Computed values

According to DFT (PBEsol), the Ni-Ag compound NiAg (R-3m) (pressure: 1.5 GPa) has a magnetization M of 0.14 μB/atom. At the DFT-LDA level, Hf2NbCr2N5 (R3m) (-2% biaxial strain in the (0001) plane) shows a magnetization M of 0.36 μB/atom. According to PBE+rVV10L, L12 Fe3Ge has a magnetization M of 1.57 μB/atom. In experiments on Fe3Ge (Pm-3m), the saturation moment per atom is 1.65 μB (cubic L1_2 (ε1), 0 K). According to DFT-LDA, MnSe2 (manganese selenide) (Pa-3) has a magnetization M of 0.34 μB/atom. In experiments on MnSe2 (P-3m1), the saturation moment per atom is 1.3 μB (monolayer, film, approximate, MBE-grown on GaSe-seeded GaAs). According to DFT (PBEsol), TaFe6Si6 (tantalum iron silicide) (Cmmm) has a magnetization M of 0.00 μB/atom. At the vdW-DF-C09 level, the La-Fe-Ni-Ga compound La2FeNiGa4 (Amm2) ((001) in-plane biaxial strain of +3.6%, no out-of-plane cell relaxation) shows a magnetization M of 0.27 μB/atom. According to DFT (PBE), NbFe6Ge6 (niobium iron germanide) (P6/mmm) (AFM stacking of FM (0001) layers) has a magnetization M of 0.00 μB/atom. At the DFT (PBE) level, the Mo-Co-Ni compound MoCoNi2 (F-43m) shows a magnetization M of 0.24 μB/atom.